First-principles data

With ωB97X-D3(BJ), we obtain for gaseous SbS (name: antimony monosulfide) a Hirshfeld charge on the Sb atom of 0.24 e, a Hirshfeld charge on the S atom of -0.24 e, a Hirshfeld spin population on the Sb atom of 0.76 and a Hirshfeld spin population on the S atom of 0.24.

Calculations on the Mo–Ag pair (neutral atoms, isolated) (lowest-lying electronic state obtained) with scalar-relativistic r2SCAN yield a highest occupied orbital energy (0.7 Å apart) of -3.35 eV, a highest occupied orbital energy (0.8 Å apart) of -4.27 eV, a highest occupied orbital energy (0.9 Å apart) of -3.59 eV, a highest occupied orbital energy (1 Å apart) of -4.20 eV, a highest occupied orbital energy (1.1 Å apart) of -4.16 eV and a highest occupied orbital energy (1.2 Å apart) of -4.02 eV.

Calculations on the gas-phase oxidative addition Ru(cymene) + SiH2Cl2 → Ru(SiH2Cl)(cymene)Cl (cymene: p-cymene) with PBE0-D3(BJ)//ωB97X-D3(BJ) (ωB97X-V for some structures) (remark: the same calculation in ωB97M-V missed its lab check on transition metals' reaction enthalpies) yield a reaction enthalpy at 298 K of -224.6 kJ/mol.

Calculations on gaseous IrO2Cl2 (name: dichlorodioxoiridium) with binary-encounter-Bethe (BEB) theory on Hartree-Fock orbitals with an ωB97M-V threshold (remark: not checked against measurements; its ionization threshold is unsure; Hartree-Fock's electronic state may differ from DFT's) yield a total electron-impact ionization cross section at 100 eV of 12.1 Å², a total electron-impact ionization cross section at 200 eV of 10.0 Å², a total electron-impact ionization cross section at 500 eV of 6.12 Å² and a total electron-impact ionization cross section at 1000 eV of 3.77 Å².